Computed values

* InBPSb in R3m, rhombohedral, neutral indium vacancy defect (VIn), relative to the pure elements, supercell of 28 atoms: GGA-PBE E_form 2.03 eV
* 8H-ZnS, neutral zinc vacancy defect (VZn) (site 3 of 4), S-rich environment, 48 atoms per supercell: PET-OMat-S+D3(BJ) (machine-learned potential) E_form 2.09 eV
* BiSb3Te6, neutral antimony vacancy defect (VSb) (site 2 of 3) in a sheet, relative to the pure elements, supercell of 20 atoms: AM05 (remark: doubtful: it includes the strain energy of another functional's geometry) E_form 2.19 eV
* PtCu2 in I4/mmm, tetragonal, neutral platinum vacancy defect (VPt), Pt-rich environment, 27 atoms per supercell: r²SCAN E_form 1.59 eV
* B1 PbS, neutral sulfur self-interstitial (S_i), Pb-rich environment, 32 atoms per supercell: GGA-PBEsol (remark: doubtful: it includes the strain energy of another functional's geometry) E_form 2.29 eV
* Si4C3Ge in Pmm2, orthorhombic, neutral copper at an interstitial site (Cu_i), relative to the pure elements, supercell of 32 atoms: PET-OMAD-S (machine-learned potential) E_form 3.41 eV
* Hf4Ni4PbSi3 in P-43m, cubic, neutral lead on the nickel site (PbNi), relative to the pure elements, supercell of 24 atoms: GGA-PBEsol (remark: doubtful) E_form 5.97 eV
* TiO2-II in Pbcn, orthorhombic, neutral oxygen vacancy defect (VO), O-rich environment, 24 atoms per supercell: r²SCAN+rVV10 (remark: doubtful: it includes the strain energy of another functional's geometry) E_form 6.07 eV
* Bi6TeSe5 in P3m1, trigonal, neutral selenium on the bismuth site (SeBi) (site 1 of 6), relative to the pure elements, supercell of 36 atoms: LDA (remark: doubtful: it includes the strain energy of another functional's geometry) E_form -0.31 eV
* TiNbN2 in I4_1/amd, tetragonal, neutral niobium on the titanium site (NbTi), relative to the pure elements, supercell of 32 atoms: LDA (remark: doubtful: it includes the strain energy of another functional's geometry) E_form 1.37 eV
* TiMoN in P3m1, trigonal, neutral nitrogen vacancy defect (VN), relative to the pure elements, supercell of 27 atoms: GGA-PBE (remark: doubtful: it includes the strain energy of another functional's geometry) E_form 2.84 eV
* Al6P5N in P31m, trigonal, neutral aluminum vacancy defect (VAl) (site 1 of 3), relative to the pure elements, supercell of 36 atoms: rSCAN (remark: doubtful: it includes the strain energy of another functional's geometry) E_form 5.53 eV